We ran DFT (r2SCAN) on Ir₂La₂K₃O₁₂ in P-4, no. 81 and found that its ρ_calc is 5.29 g/cm³, its energy above the lowest-energy combination of other phases is 97 meV atom⁻¹, its atomisation energy per atom is 4.80 eV/atom and its density of states at the Fermi level is 0.37 per eV per atom. Experiment gives CsF (Fm-3m) a density of 4.64 g/cm³ (single crystal) and a cohesive energy of 164.5 kcal/mol. When rock-salt cesium fluoride is calculated with r2SCAN+rVV10, the ρ_calc is 4.78 g/cm³, the energy above the lowest-energy combination of other phases is -358 meV atom⁻¹ and the atomisation energy per atom is 3.74 eV/atom. We ran DFT (r2SCAN) on Mn4Ni3Cu3Ge2 in P-6m2 and found that its ρ_calc is 7.85 g/cm³, its energy above the lowest-energy combination of other phases is 0 meV atom⁻¹, its atomisation energy per atom is 4.08 eV/atom and its density of states at the Fermi level is 0.57 per eV per atom. We ran DFT (r2SCAN) on EuAgCs₂Cl₆ in Fm-3m, no. 225 and found that its ρ_calc is 3.92 g/cm³, its energy above the lowest-energy combination of other phases is -30 meV atom⁻¹ and its atomisation energy per atom is 3.45 eV/atom. We ran DFT (r2SCAN) on MnCo₃Ni₄O₈ in R-3m, no. 166 and found that its ρ_calc is 6.58 g/cm³, its energy above the lowest-energy combination of other phases is 73 meV atom⁻¹ and its atomisation energy per atom is 4.89 eV/atom. We ran DFT (PBEsol) on PtRh₂ in P6₃/mcm, no. 193 and found that its ρ_calc is 15.81 g/cm³ and its density of states at the Fermi level is 1.59 per eV per atom. When Lu₂NSeF in P3m1, no. 156 is calculated with DFT (r2SCAN), the ρ_calc is 9.02 g/cm³, the energy above the lowest-energy combination of other phases is 104 meV atom⁻¹ and the atomisation energy per atom is 5.93 eV/atom. When MoNaS₂ in P-1, no. 2 is calculated with DFT (r2SCAN), the ρ_calc is 4.39 g/cm³ and the atomisation energy per atom is 4.22 eV/atom.